First-principles data

formula & symmetry & case & functional & remark & result \\
\hline
Li2Sb & P-62c & r2SCAN structure & r2SCAN + spin-orbit coupling + Boltzmann transport with a constant mean free path & the same calculation in r2SCAN missed its lab check; may not be converged; so anisotropic that a polycrystal's value can lie far from the mean & Hall carrier concentration n_H at 295 K (from the magnitude of the mean R_H) 0.0855 ×10²² cm⁻³ \\
Ru(0001) with 1.0 Cl per nm² on its terrace & - & etch step *RuO2 + *Cl → RuO2Cl(g) (the Ru is an adatom, and takes Cl from the terrace), 1.01 nm² cell & rev-vdW-DF2//r2SCAN+rVV10 & not checked against measurements & ΔE_r to the lowest-energy adsorbed product found 0.61 eV \\
gaseous Al(hfac)3 & - & from the crystal with space group P21/c, 4 formula units per primitive cell, hypothetical packing copied from the Cr analogue & rev-vdW-DF2 & - & dipole moment magnitude 0.22 D; lowest harmonic vibrational frequency 2 cm⁻¹; ⟨Al–O⟩ 1.891 Å \\
F atom loss from gaseous SbH2F to form SbH2 & - & - & r2SCAN-D4//ωB97X-D3(BJ) & not checked against measurements & BDE at 0 K 4.29 eV \\
hydroxylated (-111) face of monoclinic-phase HfO2 bearing 2.3 terminal and 2.3 bridging OH groups per square nanometer & - & surface Hf atom (bonded to 6 O, and to N of the adsorbate; 1.8 Å below the adsorbate-free surface's top heavy atom) beside intact adsorbed trisilylamine, surface concentration Γ = 0.76 nm⁻² & PBEsol ΔSCF on r2SCAN+rVV10 geometries & its lab check passed, but had no case like this; less sure for a transition metal in a compound & hafnium 4f7/2 core-electron binding energy shift (ΔCEBE) from the same level in the substrate 0.01 eV \\
gaseous SiH2(OtBu) & - & name: (tert-butoxo)dihydridosilicon & ωB97M-V without VV10//ωB97X-D3(BJ) & - & permanent electric dipole moment 1.68 D \\
gas-phase reaction CH3C(O)OH + cyclo[OSiH2OSiH2OSiH2] → CH3C(O)OSiH2OSiH2OSiH2OH & - & second reactant: a molecular model of a siloxane ring of three Si; surface modeled: silica & ωB97X-D3(BJ) & - & hydrogen–oxygen distance across the broken bond in the product 2.01 Å; H–O Mayer bond order in the product (broken bond) 0.04; newly formed H–O bond distance in the product 0.97 Å; Mayer bond order of the new H-O bond in the product 0.92; newly formed Si–O bond distance in the product 1.70 Å; Mayer bond order of the new Si-O bond in the product 1.02 \\
Ga0.75Sc0.25N (wurtzite), B content 2.08% of cation sites & - & fully relaxed Ga35Sc12BN48 supercell, one special quasi-random structure & r2SCAN+rVV10 & - & N effective coordination number 3.8; mean bond length of nitrogen atoms 1.961 Å \\
gaseous Ru(N(CH3)2)Cl3 & - & - & ωB97M-V//ωB97X-D3(BJ) & - & spin multiplicity M of the ground electronic state 1 \\
bare Mo(110) slab & - & reaction Ru(tmm)(CO)3 → C7H5O3Ru* + H* (by C-H scission; Ru(tmm)(CO)3 = tricarbonyl(trimethylenemethane)ruthenium) at a full inhibitor layer of butanethiol (bound by BuSH → C4H9S* + ½ H2; 5.9 per nm²), less one molecule per cell,, in-plane cell area 1.54 nm² & r2SCAN+rVV10 & an unconfirmed saddle & Bader partial charge on the reacting Mo atom in the transition-state structure 0.38 e; Bader partial charge on the reacting C atom in the transition-state structure -0.49 e; Bader partial charge on the reacting H atom in the transition-state structure -0.14 e \\
wurtzite Al0.67Sc0.33N with Mg on 4.17% of the cation sites and O on 4.17% of the anion sites & - & stress-free, one quasi-random Al30Sc16Mg2N46O2 cell & r2SCAN+rVV10 & - & Al effective coordination number 4.0; mean bond length of aluminum atoms 1.905 Å; Sc effective coordination number 4.0; mean bond length of scandium atoms 2.074 Å; Mg effective coordination number 4.0; mean bond length of magnesium atoms 2.059 Å \\
4H-SiC & - & nearest-neighbor B_C–Cl_C pair, polytype 4H, defect charge 0, local symmetry C1 & HSE06 at r2SCAN's lattice & - & average distance between the defect B atom and 3 neighboring Si atoms 1.891 Å \\
adsorbed TiBr on Al-terminated Al3Ti(110) & - & - & rev-vdW-DF2 & the program warned about an electronic state & d_min(Ti–Al), adsorbate Ti to surface Al 2.63 Å; internal Ti-Br bond length of the adsorbate 2.37 Å \\
bond scission of adsorbed CH3CH(CH3)OH that gives CH3CH(CH2)OH* and H* on iridium (111) & - & - & r2SCAN+rVV10//rev-vdW-DF2 & the same calculation in rev-vdW-DF2 missed its lab check & barrier height from the adsorbed reactant to the transition state 0.59 eV; transition-state energy referenced to the vapour-phase reactant -0.50 eV \\
amorphous InGaZnO4 & - & O atom (neighbours Ga at 1.92 Å (which has 4 O), Zn at 2.08 Å (4 O), Zn at 2.08 Å (4 O), In at 2.18 Å (5 O)), defect-free, quenched sample 4, 1 eV broadening, energy scale calibrated to ZnO's measured peak & r2SCAN with half a core hole & such values missed their lab check; a learned potential made the glass & X-ray absorption onset E_onset at the O K edge (0.25 Mb criterion) 532.07 eV; O K-edge XAS centroid (528–548 eV) 538.74 eV; O K-edge absorption peak energy (single peak) 536.6 eV \\
amorphous indium gallium oxide with an atomic In:Ga ratio of 3:1 & - & O atom (bonded to 2 In and 1 Ga; to 2 In and 2 Ga without the defect; 2.07 Å from the defect) at an O vacancy (charge +2; the missing O was bonded to 3 In and 1 Ga; nearest metals In at 2.2 Å, Ga at 2.3 Å, In at 2.3 Å, In at 2.8 Å and Ga at 3.1 Å) & HSE06 on r2SCAN geometries & such values missed their lab check; a learned potential made the glass & nuclear quadrupole coupling constant C_Q of ¹⁷O 6.45 MHz \\
SnCl⁺ formation via neutral loss of NH2 from SnCl(NH2)⁺ in the gas phase & - & - & ωB97M-V//ωB97X-D3(BJ) & not checked against measurements & dissociation energy (T = 0 K) 1.37 eV \\
SiF3CH3 adsorbed on Si-terminated CoSi2(111) & - & - & detailed balance with unit sticking on optB88-vdW//rev-vdW-DF2 & the same calculation in rev-vdW-DF2 missed its lab check on binding energies & log10(k_des/s⁻¹) at 200 °C 12.1; log10(k_des/s⁻¹) at 300 °C 12.6; log10(k_des/s⁻¹) at 400 °C 12.9 \\
wurtzite Zn0.67Mg0.33O with Hf on 4.17% of the cation sites and compensating vacancies on 4.17% of the cation sites & - & stress-free, one quasi-random Zn28Mg16Hf2O48 cell & r2SCAN meta-GGA & not checked against measurements & longitudinal wave velocity along the c axis at constant electric displacement 5.55 km/s \\
the aqueous reaction HF + GeHF2(SiH3) → GeF3(SiH3) + H2 & - & undissociated molecules at 1 mol/L in pure water, no explicit solvent & ωB97M-V/SMD//B3LYP-D4 & checked against only a few measurements; the continuum hydrates HF too weakly & reaction Gibbs energy Δ_rG at 25 °C -42.7 kJ/mol; electronic reaction energy -38.9 kJ/mol \\
H + Na system (two neutral atoms in free space) & - & lowest electronic state found, unrestricted calculation & scalar-relativistic r2SCAN & - & net number of unpaired spins at a separation of 1.2 Å 0.00; net number of unpaired spins at a separation of 1.3 Å 0.00; net number of unpaired spins at a separation of 1.4 Å 0.00 \\
Ruddlesden-Popper phase Ca2ZrO4 & - & (001) film, ε_biaxial = 0%, SG Pbca, ideal RP axes a ≤ b & PBEsol on r2SCAN+rVV10 geometries & not checked against measurements & average Born effective charge of O along the a axis -2.58 e; mean O BEC along b -2.58 e; average Born effective charge of O along the c axis -2.47 e \\
Cu2O(100) with bridging OH at an areal density of 5.6/nm², standing in for copper's native oxide & - & reaction HfCl4 → HfCl3* + Cl* at a full inhibitor layer of (dimethylamino)trimethylsilane (bound by SiMe3(NMe2) + H* → SiC3H9* + C2H7N; 2.8 per nm²), less one molecule per cell,, A = 1.43 nm², P = 10 Pa & transition-state theory on rev-vdW-DF2//r2SCAN+rVV10 & not checked against measurements; from a constrained structure, not a true saddle; with estimated vibrations & Arrhenius activation energy of the surface reaction starting from the adsorbed state at 250 °C 0.52 eV; log k (base 10, k in s⁻¹) for the surface reaction from the adsorbed state at 250 °C 9.0; log10 of the reverse rate constant in s⁻¹ at 250 °C 6.8; base-10 logarithm of the per-site forward rate in s⁻¹ at 250 °C, assuming no reverse reaction 4.1 \\
missing O atom near the interface of amorphous SiO2 with amorphous InGaZnO4 & - & layer: amorphous InGaZnO4, distance from interface 1: 3.3 Å, bonded atoms: 1 Ga + 1 In + 2 Zn & TASK & one site in one model; a metastable level in HSE06; the glass itself may hold the carrier; includes a wider rearrangement of the stack; the same calculation in HSE06 missed its lab check & (+1/0) charge transition level above the a-InGaZnO4 VBM 1.76 eV \\